DFT results

* product complex in the TaCl4 + GeH3Cl abstraction channel of the gas-phase TaCl5 + GeH3 reaction, total electron spin 1/2: ωB97X-D3(BJ) Ta-Cl internuclear distance for the bond broken in going from reactants to products 2.69 angstrom, Mayer bond order (MBO) of the Ta–Cl bond cleaved during the reaction 0.35, Ge–Cl distance (bond formed in the reaction) 2.21 angstrom, Mayer bond order of the Ge–Cl bond formed in the reaction 0.82